MgCdTeSe (space group Cc), at 300 K
functional: r²SCAN+rVV10
lattice thermal conductivity: 4.3 W/(m K)
isotopically pure lattice thermal conductivity: 4.4 W/(m K)
lattice thermal conductivity in 100 nm grains: 2.1 W/(m K)
lattice thermal diffusivity: 3.3 mm²/s
isochoric heat capacity: 1.29 MJ/(m³ K)
heat capacity weighted anharmonic linewidth percent of frequency: 1.5

LaAu2(SO4)4 (space group C2/m)
functional: r²SCAN
mean on site force constant (La): 158 N/m
mean on site force constant (Au): 346 N/m
mean on site force constant (S): 1180 N/m
mean on site force constant (O): 364 N/m